DFT results

Ni$_{4}$Li$_{3}$Ge$_{4}$ in I$\bar{4}$3m / DFT (r2SCAN) / permittivity at 633 nm (ε1) 5.6 / permittivity at 633 nm (ε2) 14
Ni8Si2P in C2/m / DFT (r2SCAN) / unscreened plasma energy of free electrons 3.78 eV / least unscreened plasma energy over polarisations 2.47 eV / lowest plasmon 20.26 eV / plasmonic quality −ε1/ε2 at 633 nm 0.03 / sunlight absorbed by an opaque piece 43 % / daylight through a 10 nm film 25 %
Zn$_{5}$Sc in P6/mmm / DFT (r2SCAN) / permittivity at 633 nm (ε1) 3.4 / permittivity at 633 nm (ε2) 20
HfTaIr6 in P4/mmm / DFT (r2SCAN) / reflectance (450 nm) 58 % / reflectance (550 nm) 51 % / reflectance (633 nm) 48 % / reflectance (650 nm) 48 %